r2SCAN+rVV10 run on Ag(111) surface carrying 1.2 adsorbed nitrogen atoms per nm², with no termination before adsorption, periodic surface cell, 0.86 nm² in area finished: broken backbonds per supercell = 0
r²SCAN run on amorphous In-Ga-Zn oxide (In:Ga:Zn = 3:1:1), Zn atom (bonded to 4 O; 2.66 Å from the defect) at an O vacancy (charge +2; the missing O was bonded to 3 In and 1 Zn; nearest metals In at 2.5 Å, In at 2.6 Å, Zn at 2.7 Å, In at 2.9 Å and In at 3.4 Å) (remark: such values missed their lab check; a learned potential made the glass) finished: C_Q(⁶⁷Zn) = -38.9 MHz, quadrupole asymmetry parameter η = 0.51
PBEsol ΔSCF on r2SCAN+rVV10 geometries run on clean (001)-oriented monoclinic HfO₂ surface, C atom (in C6H16NSi; bonded to 3 H and C; one of 4 alike) of reacted SiH3(NiPr2) (split into C6H16NSi (on Hf and O) and H (on Hf)), surface coverage 0.95 nm⁻² (remark: its lab check passed, but had no case like this; the surface is metastable, as it has a lower form; other products may be lower) finished: C 1s binding energy (referenced to the vacuum level of the adsorbate-free surface, calibrated to one measured line) = 290.28 eV
GGA-PBEsol run on O grain-boundary diffusion in the (112̄4)[11̄00] symmetric tilt GB of HCP Ru (remark: the same calculation in r2SCAN missed its lab check) finished: solute segregation energy from the preferred site in bulk ruthenium (negative for binding) = -2.09 eV
DD-PBE0 on HSE06 geometries run on aluminum nitride (AlN), Zn_Al, q = +1, S = 1, approx. Cs point group finished: total spin population on the Al atoms = 0.00 electrons, total spin population on the N atoms = 1.90 electrons, total spin population on the Zn atoms = 0.10 electrons
LAK + Landauer transport run on Σ27 (552)[1-10] symmetric tilt grain boundary in bcc Nb (remark: the same calculation in r2SCAN missed its lab check) finished: AR = 0.670 fΩ m², mean electron reflection probability = 55.2 %, ballistic Landauer conductance per unit area = 0.8248 ×10¹⁵ S/m²
LAK on r2SCAN geometries run on amorphous In-Ga-Zn oxide (In:Ga:Zn = 5:1:6), O atom (bonded to 1 In and 3 Zn at 1.89 to 2.16 Å), defect-free, quenched sample 7 (remark: such values missed their lab check; a learned potential made the glass) finished: ¹⁷O NMR quadrupolar coupling parameter C_Q = -2.66 MHz
r2SCAN with semicore states run on a-In–Ga–Zn–O with cation ratio In:Ga:Zn = 3:2:1, In atom (bonded to 5 O at 2.09 to 2.38 Å), no defects, quench #4 (remark: such values missed their lab check, which had only other elements; a learned potential made the glass) finished: ¹¹⁵In quadrupolar coupling constant C_Q = 237 MHz
GGA-PBEsol run on cobalt (Co) (Fm3̄m, no. 225), (335) face, unreconstructed (111) vicinal (remark: not checked against measurements) finished: work function φ = 4.76 eV [observed: Co (fcc, Fm-3m): work function = 5 eV]
rev-vdW-DF2 with HSE06 band edges run on B4C (Cm), Bi on C's site, on the 2a site with 6 B neighbours at a mean 1.74 Å, with the pure elements as reservoirs (remark: not converged with the cell's size; not checked against measurements) finished: defect formation energy E^f for a mid-gap Fermi level = 8.39 eV, defect charge state q (EF at midgap) = 1 e
transition-state theory on RPBE run on lone Pt ad-atom on Ni(100) (remark: the same calculation in r2SCAN+rVV10 missed its lab check on barriers; the prefactor is assumed, and may be tenfold off) finished: exchange rate per path with a surface atom at 25 °C = 2.4e-06 s⁻¹, exchange rate per path with a surface atom at 100 °C = 0.0098 s⁻¹, exchange rate per path with a surface atom at 250 °C = 130 s⁻¹, exchange rate per path with a surface atom at 400 °C = 25000 s⁻¹
DD-r2SCAN run on tetragonal rutile tin dioxide, nearest-neighbor N_O–Sb_Sn pair, lowest formation energy configuration for each q (remark: not checked against measurements) finished: charge-state transition level (+/0) referenced to the VBM = 2.47 eV, dε(+1/0)/dP, referenced to the VBM = -2 meV/GPa, pressure coefficient of EC − ε(+1/0) = 56 meV/GPa